Calculated properties

Ba4Fe4O11 (space group Amm2) | r²SCAN+U | formation energy: -2.27 eV/atom
Zr2Re3Os (space group P63/mmc) | DFT-PBE | volumetric mass density: 14.83 g/cm³ | cohesive energy per atom: 7.78 eV/atom | electronic DOS g(E_F): 0.89 per eV per atom
Na4CuNi3O8 (space group C2/m) | r²SCAN+U (remark: the magnetic order is undecided) | maximum atomic magnetic moment μ_max: 0.99 μB | volume magnetization μ_0M: 0.07 T | ferromagnetic stabilization energy relative to the lowest competing magnetic order: -3 meV per magnetic atom
lanthanum dialuminide (space group P6/mmm) | DFT (r2SCAN) | rigidity modulus: 49 GPa | elastic modulus (E): 117 GPa